First-principles data

| Formula | Symmetry | System | Functional | Remark | Result |
|---|---|---|---|---|---|
| H diffusion along the coincidence interface of Ru(0001) with N-terminated WC-type TaN(0001) | - | domain-matched at 16:13 surface unit cells, 13.9° twist, TaN carrying strains of 2.2% and 2.2% | GGA-PBEsol | the same calculation in r2SCAN missed its lab check; an idealized interface | ΔE for moving the solute from its most stable bulk Ru site to the segregation site (negative = downhill) 0.01 eV |
| β-gallium sesquioxide | C2/m | Zn-Fe pair (Zn_Ga–Fe_Ga), charge +2, spin 3, on the Ga site with 4 O at a mean 1.84 Å and the Ga site with 6 O at a mean 2.00 Å, about C1 symmetry, nucleus: O with 2 Ga at 1.91 to 2.05 Å and 1 Zn at 2.00 Å, 4.7 Å from the atom with the most spin | r²SCAN on HSE06 geometries | the ground state is unsure | electric quadrupole interaction constant eQV_zz/h of O-17 -7.58 MHz; Voronoi spin population of the atom 0.633 electrons |
| a shorted capacitor of tetragonal (P4mm) PbZr0.5Ti0.5O3 (001) between Rh-ended RhAl(001) electrodes | - | 17 cation planes thick, ending in PbO, ordered alloy, CsCl-type RhAl strained to fit the film, abrupt single-domain model, at the interface that the polarization points away from | r²SCAN+rVV10 | not checked against measurements; the electrode is strained by up to 5.2% | 2D density of O(film)···Rh(electrode) close contacts 6.3 per nm²; min. contact length (film O to electrode Rh) 1.92 angstrom; mean contact distance d(O_film–Rh_electrode) 1.96 angstrom; 2D density of Pb(film)···Rh(electrode) close contacts 6.3 per nm²; min. contact length (film Pb to electrode Rh) 2.64 angstrom; mean contact distance d(Pb_film–Rh_electrode) 2.64 angstrom |
| titanium(III) nitride (TiN) | - | S incorporated on the Ti sublattice (S_Ti) | r²SCAN | not checked against measurements | Ω_rel 3.7 Å3; strain derivative of the formation energy under tensile biaxial strain in the (001) plane -108 meV/%; slope of defect formation energy vs. axial tensile strain, uniaxial stress in the [100] direction -44 meV/% |
| substrate-free Hf0.5Zr0.5O2 film 2 cation layers thick, cut parallel to the (001) plane of the monoclinic P21/c crystal | - | Hf and Zr ordered in alternating planes, 2 × (O → 2 F) per face per 27 Å² surface cell | one-shot HSE06 on r²SCAN+rVV10 orbitals and geometries | not checked against measurements; the k-mesh can miss a band edge | E_EA on the high-vacuum-level side of the film 3.86 eV; EA (lower-vacuum-level face) 3.80 eV |
| zinc blende BeO with Zn on 8.33% of the cation sites | - | stress-free, one quasi-random Be44Zn4O48 cell | r²SCAN+rVV10 | - | cell volume per cation 14.33 Å3 |
| Re | P63/mmc | - | r²SCAN | not checked against measurements | bulk Sharvin conductance per unit area in the [10-10] direction at 300 K 1.11 ×10¹⁵ S/m² |
| single interstitial Y atom in a-Pd80Si20 | - | largest interstitial voids as initial sites, relaxed, arithmetic mean over sites | PBEsol on r²SCAN geometries | the same calculation in r2SCAN missed its lab check; a learned potential made the glass; single hops understate the barrier to diffusion | minimum migration energy for one hop 1.03 eV |
| uncovered (0001) face of ruthenium | - | band of the in-plane vibration of H bonded to three Ru (the lower in wavenumber of 2 such; 3 modes per cell) at the reacting site before the step SiH2* → SiH* + H* (earlier: SiH4 dissociates at its bond to H, then the fragment gives H to the face), 1.0 nm² surface cell | r²SCAN+rVV10 | not checked against measurements; one H had left the Si atom beforehand, which the equation doesn't show | surface-normal component of the infrared intensity per cell 0.0 km/mol |
| MgO | Fm-3m | vanadium (V, which isn't a vacancy) on Mg's site, charge 0, spin 3/2, about Oh symmetry, nucleus: V with 6 O at 2.14 Å, part of the defect and with the most spin | DD-PBE0 on HSE06 geometries | transition-metal guests' couplings missed their lab check; the orbital term is left out, and may be large | ⁵¹V isotropic HFCC -138 MHz; vanadium-51 axial hyperfine parameter b (with A∥ = a + 2b) 0.00 MHz |
| diamond cubic Si | Fd-3m | N on Si's site next to Se on Si's site, in its lowest form at each charge | DD-r²SCAN | - | relaxation volume ΔV_rel of the +1 charge state, Fermi energy at the valence band edge -16.4 Å3; relaxation volume for q = +1, E_F at the CBM -19.1 Å3; linear strain dependence of the formation energy under in-plane biaxial tension on (001), defect charge +1, Fermi level pinned at the valence band edge 128 meV/%; strain derivative of the defect formation energy for uniaxial stress along [110] (tensile strain positive), charge state +1, E_F at the VBM, minimum over defect orientations -26 meV/%; max. dE_f/dε over orientations (uniaxial stress ∥ [110], tensile ε > 0, q = +1, E_F = E_VBM) 145 meV/% |
| the gas-phase dissociative ionization e⁻ + GeCl3(hfac) → GeCl3 + hfac⁺ (rearranged) + 2 e⁻ | - | hfac: hexafluoroacetylacetonato | PBE0-D3(BJ)//ωB97X-D3(BJ) | not checked against measurements | minimum energy thermochemically required for the reaction at 0 K 12.84 eV |